cubic NaLa3GeS3 (I4132) was studied in DFT-r2SCAN, where its density equals 4.63 g/cm³, its energy above competing phases equals 17 meV/atom and its cohesive energy equals 5.13 eV/atom.
Ba3H5I (Cmcm) was studied in DFT-r2SCAN, where its density equals 4.57 g/cm³, its energy above competing phases equals 11 meV/atom and its cohesive energy equals 3.02 eV/atom.
Within DFT-r2SCAN, hexagonal Zn2Hf4N3 (P63/mmc) is found to have a density of 11.87 g/cm³, an energy above competing phases of 116 meV/atom, a cohesive energy of 6.01 eV/atom and a states at Fermi level of 0.22 per eV per atom.
tetragonal Th2Bi (I4/mmm) was studied in r2SCAN+rVV10, where its density equals 11.79 g/cm³, its energy above competing phases equals 20 meV/atom, its cohesive energy equals 5.60 eV/atom and its states at Fermi level equals 0.72 per eV per atom.
Within r2SCAN+rVV10, trigonal NaTbMgZr2B5 (P-3) is found to have a density of 4.62 g/cm³, an energy above competing phases of 39 meV/atom and a states at Fermi level of 0.25 per eV per atom.
Within r2SCAN+rVV10, monoclinic Y3O3(O2)2 (Cm) is found to have a density of 4.80 g/cm³, an energy above competing phases of 119 meV/atom and a cohesive energy of 6.15 eV/atom.
hexagonal CdS (P63/mmc) was studied in DFT-r2SCAN, where its density equals 4.96 g/cm³ and its cohesive energy equals 2.74 eV/atom. When CdS (P63mc) is measured, the density is 4.82 g/cm³ (300 K). When CdS (phase not stated) is measured, the cohesive energy is 132 kcal/mol, or 2.86 eV per atom (four-coordinate structure).
hexagonal CoReN2 (P-6m2) was studied in DFT-r2SCAN, where its density equals 10.55 g/cm³, its energy above competing phases equals 7 meV/atom and its cohesive energy equals 5.50 eV/atom.
cubic Ti6PdAu (F4132) was studied in DFT-r2SCAN, where its density equals 7.53 g/cm³, its energy above competing phases equals -1 meV/atom, its cohesive energy equals 4.82 eV/atom and its states at Fermi level equals 0.89 per eV per atom.
Within r2SCAN+rVV10, Zn2SnSiN4 (Pna21) is found to have a density of 5.92 g/cm³, an energy above competing phases of 11 meV/atom and a cohesive energy of 4.43 eV/atom.
Within DFT-r2SCAN, rhombohedral Hf4C2S3 (R3m) is found to have a density of 9.19 g/cm³, an energy above competing phases of 93 meV/atom, a cohesive energy of 6.96 eV/atom and a states at Fermi level of 0.50 per eV per atom.
Within DFT-r2SCAN, Ta2SbO6F3 (I222) is found to have a density of 5.87 g/cm³, an energy above competing phases of 31 meV/atom and a cohesive energy of 5.91 eV/atom.
Within DFT-r2SCAN, tetragonal ordered BeGe0.5Si0.5N2 (I-4) is found to have a density of 4.15 g/cm³, an energy above competing phases of 7 meV/atom and a cohesive energy of 5.49 eV/atom.
cubic RhSbSe (P213) was studied in r2SCAN+rVV10, where its density equals 8.46 g/cm³, its energy above competing phases equals -133 meV/atom and its cohesive energy equals 4.42 eV/atom. Experiment gives RhSbSe (P213) a density of 8.56 g/cm³ (pyrite type, 298 K, ordered, X-ray density).
tetragonal MgIn2SnAs4 (I-4) was studied in r2SCAN+rVV10, where its density equals 5.04 g/cm³, its energy above competing phases equals 4 meV/atom and its cohesive energy equals 3.22 eV/atom.
hexagonal Sc4C2SBr (P-6m2) was studied in DFT-r2SCAN, where its density equals 4.05 g/cm³, its energy above competing phases equals 9 meV/atom, its cohesive energy equals 5.83 eV/atom and its states at Fermi level equals 0.36 per eV per atom.